Calculated properties

diamond cubic silicon (space group Fd-3m), point defect Sc_i, charge +2, spin 1/2, about C3v symmetry, nucleus: Si with 4 Si at 2.35 Å, 5.97 Å from the atom with the most spin, mean of 3 alike by HSE06 hybrid DFT (remark: the isotropic part lacks core polarization) -> ²⁹Si HFC A_xx (principal value of smallest magnitude) -12.0 MHz, intermediate-magnitude principal value of the ²⁹Si hyperfine tensor -12.1 MHz, largest-magnitude principal value of the ²⁹Si hyperfine tensor -13.7 MHz